{"compound": "trigonal MgZnSi₂O₆", "space_group": "P3m1, trigonal", "system": "constrained to the CdZnSi₂O₆ lattice", "method": "r2SCAN", "⟨d_NN⟩ [angstrom]": 1.811, "average distance from the Mg site to its 6 nearest neighbors [angstrom]": 2.168}
{"compound": "hexagonal LaCo₂Ga", "space_group": "P6₃/mmc, hexagonal", "system": "constrained to the LaPd₂Ga lattice", "method": "r2SCAN", "⟨d_NN⟩ [angstrom]": 2.563, "average distance from the Co site to its 11 nearest neighbors [angstrom]": 2.974}
{"compound": "orthorhombic Sr₃Ge₂O₇", "space_group": "Cmcm, orthorhombic", "system": "constrained to the Sr₃Sn₂O₇ lattice", "method": "r2SCAN", "⟨d_NN⟩ [angstrom]": 2.134, "average distance from the Ge site to its 6 nearest neighbors [angstrom]": 1.994}
{"compound": "rhombohedral GeSnSTe", "space_group": "R3m, rhombohedral", "system": "applied [112̄0]–[0001] shear of +3.6%", "method": "HSE06", "⟨d_NN⟩ [angstrom]": 2.761, "minimum distance from S to its nearest neighbors [angstrom]": 2.721, "maximum distance from S to its first-shell neighbors [angstrom]": 3.337}
{"compound": "tetragonal TiMo", "space_group": "P4/nmm, tetragonal", "system": "constrained to the MoW lattice", "method": "r2SCAN", "⟨d_NN⟩ [angstrom]": 2.701, "average distance from the Ti site to its 8 nearest neighbors [angstrom]": 2.773}
{"compound": "orthorhombic CaCuO₂", "space_group": "Cmmm, orthorhombic", "system": "+1.5% uniaxial deformation along [001], cell otherwise fixed", "method": "r2SCAN", "⟨d_NN⟩ [angstrom]": 2.063, "minimum distance from O to its nearest neighbors [angstrom]": 1.932, "maximum distance from O to its first-shell neighbors [angstrom]": 1.951}
{"compound": "rhombohedral BiAsS₃", "space_group": "R3m, rhombohedral", "system": "constrained to the BiAsSe₃ lattice", "method": "HSE06+D3", "⟨d_NN⟩ [angstrom]": 2.659, "S-site bond distance averaged over the first neighbor shell [angstrom]": 2.749}
{"compound": "D024 TiPt3", "space_group": "P63/mmc", "system": "+1.5% biaxial strain in the (10-10) plane, other dimensions held", "method": "r2SCAN", "⟨d_NN⟩ [angstrom]": 2.786, "minimum distance from Ti to its nearest neighbors [angstrom]": 2.788, "maximum distance from Ti to its first-shell neighbors [angstrom]": 2.820}
{"compound": "tetragonal IrCuZnGa", "space_group": "I4̄m2, tetragonal", "system": "+2.4% equibiaxial strain in (001), other strain components zero", "method": "r2SCAN", "⟨d_NN⟩ [angstrom]": 2.676, "minimum distance from Zn to its nearest neighbors [angstrom]": 2.676, "maximum distance from Zn to its first-shell neighbors [angstrom]": 2.767}
{"compound": "HfZr5C6", "space_group": "C2/m", "system": "+2.25% biaxial strain in the (100) plane, other dimensions held", "method": "r2SCAN", "⟨d_NN⟩ [angstrom]": 2.377, "minimum distance from C to its nearest neighbors [angstrom]": 2.368, "maximum distance from C to its first-shell neighbors [angstrom]": 2.400}
{"compound": "cubic LiTiRhSn", "space_group": "F4̄3m, cubic", "system": "constrained to the LiZrRhSn lattice", "method": "PBEsol", "⟨d_NN⟩ [angstrom]": 2.771, "average distance from the Ti site to its 8 nearest neighbors [angstrom]": 2.771}
{"compound": "orthorhombic BeZnSeTe", "space_group": "Pmm2, orthorhombic", "system": "-3% equibiaxial strain in (010), other strain components zero", "method": "r2SCAN", "⟨d_NN⟩ [angstrom]": 2.334, "minimum distance from Te to its nearest neighbors [angstrom]": 2.404, "maximum distance from Te to its first-shell neighbors [angstrom]": 2.543}
{"compound": "monoclinic Mg₂NbN₃", "space_group": "C2/c, monoclinic", "system": "constrained to the Mg₂SbN₃ lattice", "method": "r2SCAN", "⟨d_NN⟩ [angstrom]": 2.017, "average distance from the Nb site to its 5 nearest neighbors [angstrom]": 2.057}
{"compound": "CsCaSbCl6", "space_group": "P312", "system": "+1% biaxial strain in the (0001) plane, other dimensions held", "method": "HSE06", "⟨d_NN⟩ [angstrom]": 2.777, "minimum distance from Sb to its nearest neighbors [angstrom]": 2.666, "maximum distance from Sb to its first-shell neighbors [angstrom]": 2.666}
{"compound": "TaTiNb5Pd", "space_group": "Immm", "system": "+2.4% uniaxial strain along [100], other dimensions held", "method": "r2SCAN", "⟨d_NN⟩ [angstrom]": 2.846, "minimum distance from Pd to its nearest neighbors [angstrom]": 2.846, "maximum distance from Pd to its first-shell neighbors [angstrom]": 2.846}
{"compound": "trigonal Al₃B₅N₅As₃", "space_group": "P3m1, trigonal", "system": "constrained to the Al₃B₅N₅P₃ lattice", "method": "r²SCAN+rVV10", "⟨d_NN⟩ [angstrom]": 1.880}
{"compound": "purple plague (gold dialuminide)", "space_group": "Fm3̄m, cubic", "system": "+2% equibiaxial strain in (111), other strain components zero", "method": "r2SCAN", "⟨d_NN⟩ [angstrom]": 2.623, "minimum distance from Au to its nearest neighbors [angstrom]": 2.623, "maximum distance from Au to its first-shell neighbors [angstrom]": 2.639}
{"compound": "stannite-type Cu₂HgGeS₄", "system": "-3% equibiaxial strain in (110), other strain components zero", "method": "HSE06", "⟨d_NN⟩ [angstrom]": 2.264, "minimum distance from Hg to its nearest neighbors [angstrom]": 2.512, "maximum distance from Hg to its first-shell neighbors [angstrom]": 2.520}
{"compound": "tetragonal BeMnO₂", "space_group": "I4̄2d, tetragonal", "system": "constrained to the BeMgO₂ lattice", "method": "PBEsol", "⟨d_NN⟩ [angstrom]": 1.734, "average distance from the Mn site to its 4 nearest neighbors [angstrom]": 2.016}
{"compound": "ordered GaTe₀.₅Se₀.₅", "system": "isolated sheet", "method": "r2SCAN", "⟨d_NN⟩ [angstrom]": 2.505, "out-of-plane distance between the outermost atoms [angstrom]": 4.843, "a-axis length [angstrom]": 3.935, "average distance from the Ga site to its 4 nearest neighbors [angstrom]": 2.539}
{"compound": "AuCl3", "space_group": "P21/c", "system": "+1.5% shear strain between [001] and [010]", "method": "r²SCAN+D3(BJ)", "⟨d_NN⟩ [angstrom]": 2.283, "minimum distance from Au to its nearest neighbors [angstrom]": 2.257, "maximum distance from Au to its first-shell neighbors [angstrom]": 2.356}
{"compound": "monoclinic AlCu₆", "space_group": "C2/m, monoclinic", "system": "constrained to the CoCu₆ lattice", "method": "PBEsol", "⟨d_NN⟩ [angstrom]": 2.483, "average distance from the Al site to its 12 nearest neighbors [angstrom]": 2.519}
{"compound": "MgAgAlSe3", "space_group": "Cm", "system": "-3% uniaxial strain along [010], other dimensions held", "method": "HSE06", "⟨d_NN⟩ [angstrom]": 2.435, "minimum distance from Mg to its nearest neighbors [angstrom]": 2.512, "maximum distance from Mg to its first-shell neighbors [angstrom]": 2.599}
{"compound": "tetragonal La₃YIn₄", "space_group": "P4/mmm, tetragonal", "system": "+4.5% uniaxial deformation along [100], cell otherwise fixed", "method": "r2SCAN", "⟨d_NN⟩ [angstrom]": 3.406, "minimum distance from In to its nearest neighbors [angstrom]": 3.299, "maximum distance from In to its first-shell neighbors [angstrom]": 4.135}
{"compound": "TaPt6Pb", "space_group": "Amm2", "system": "+1% biaxial strain in the (100) plane, other dimensions held", "method": "r2SCAN", "⟨d_NN⟩ [angstrom]": 2.757, "minimum distance from Pt to its nearest neighbors [angstrom]": 2.705, "maximum distance from Pt to its first-shell neighbors [angstrom]": 3.175}
{"compound": "tetragonal Ti₄Ru₅Al", "space_group": "P4/mmm, tetragonal", "system": "+2.4% uniaxial deformation along [100], cell otherwise fixed", "method": "r2SCAN", "⟨d_NN⟩ [angstrom]": 2.644, "minimum distance from Ru to its nearest neighbors [angstrom]": 2.621, "maximum distance from Ru to its first-shell neighbors [angstrom]": 2.717}
{"compound": "trigonal VPt₂Se₆", "space_group": "P3̄m1, trigonal", "system": "constrained to the VPt₂S₆ lattice", "method": "r²SCAN+D3(BJ)", "⟨d_NN⟩ [angstrom]": 2.464, "average distance from the Se site to its 3 nearest neighbors [angstrom]": 2.464}
{"compound": "rhombohedral Sb₂In₂Se₃Te₃", "space_group": "R3m, rhombohedral", "system": "constrained to the Sb₂As₂Se₃Te₃ lattice", "method": "rev-vdW-DF2", "⟨d_NN⟩ [angstrom]": 2.879, "average distance from the In site to its 6 nearest neighbors [angstrom]": 2.847}
{"compound": "tetragonal RhCd₃Cu₄", "space_group": "I4/mmm, tetragonal", "system": "constrained to the RhAu₃Cu₄ lattice", "method": "PBEsol", "⟨d_NN⟩ [angstrom]": 2.608, "average distance from the Cd site to its 12 nearest neighbors [angstrom]": 2.709}
{"compound": "monoclinic Ba₂NiI", "space_group": "P2₁/m, monoclinic", "system": "constrained to the Sr₂NiI lattice", "method": "PBEsol", "⟨d_NN⟩ [angstrom]": 3.001, "Ba-site bond distance averaged over the first neighbor shell [angstrom]": 3.172}
{"compound": "orthorhombic Gd₃NbO₇", "space_group": "C222₁, orthorhombic", "system": "applied [010]–[100] shear of +4.5%", "method": "PBEsol", "⟨d_NN⟩ [angstrom]": 2.097, "minimum distance from Nb to its nearest neighbors [angstrom]": 1.892, "maximum distance from Nb to its first-shell neighbors [angstrom]": 2.085}
{"compound": "tetragonal Ru₃Pt₂NiAl₂", "space_group": "P4/mmm, tetragonal", "system": "applied [001]–[110] shear of +3.6%", "method": "r2SCAN", "⟨d_NN⟩ [angstrom]": 2.552, "minimum distance from Ru to its nearest neighbors [angstrom]": 2.524, "maximum distance from Ru to its first-shell neighbors [angstrom]": 2.790}